| crystal | space group | system | theory | remark | result |
|---|---|---|---|---|---|
| Nb5Ru | P4/mmm | - | PET-OMat-S (machine-learned potential) | - | G_VRH 43.74 GPa; E_Hill 122.0 GPa; C11 278.9 GPa; C12 160.9 GPa; C13 140.6 GPa; C33 286.9 GPa |
| Zr6AgIn | Pm-3 | - | r2SCAN meta-GGA | - | a-axis lattice constant 5.589 Å |
| MgYPdAg | F-43m, #216 | - | HSE03 | - | calculated electronic band gap 0.00 eV |
| Sc2PdAg | Fm-3m | - | vdW-DF3-opt2 | - | DOS near E_F (about ±0.2 eV) 0.787 states/eV per atom; average Fermi velocity 4.807 10⁵ m/s |
| La4Ga3Sn | Pmm2, #25 | substitutional Ge impurity at the Ga site (Ge_{Ga}) (site 1 of 3), 1 of 12 replaced | r2SCAN meta-GGA | - | a-axis lattice constant 4.285 Å; b 4.671 Å; c-axis lattice parameter 11.67 Å; average distance from the dopant site to its 2 nearest neighbors 2.671 Å; change in cell volume per atom -0.296 % |
| Au6Ag5In | - | (001) film, about 12 Å thick ({110} on the underlying tetragonal axes), with Hg for the outermost Au | SG4 | doubtful | DOS near E_F (about ±0.2 eV) 0.296 states/eV per atom |
| Ga6PAs5 | Pm | Si substituting for Ga (site 3 of 6), 1 in 12 | r2SCAN meta-GGA | - | calculated largest spacing between adjacent energy levels near the Fermi level 0.748 eV; calculated gap between the highest occupied and lowest unoccupied levels 0.000 eV |
| CoGaGe | P4/nmm, #129 | - | HSE06 hybrid DFT | - | net magnetic moment μ 0.26 Bohr magnetons per atom |